Calculated properties

| formula | system | functional | remark | shortest Al–Al bond length [Å] | longest Al-Al bond distance [Å] | d(Al–N_ads) [Å] |
|---|---|---|---|---|---|---|
| clean Al(111) surface | surface Al atom (bonded to 9 Al, and to N of the adsorbate; 0.2 Å above the adsorbate-free surface's top heavy atom; one of 2 alike) beside the adsorbed product of the step N2H4 → NH2* + NH2* (N2H4 dissociates at its N-N bond), coverage 0.91 per nm² | r2SCAN+rVV10 | the product may have lower forms | 2.79 | 2.97 | 1.99 |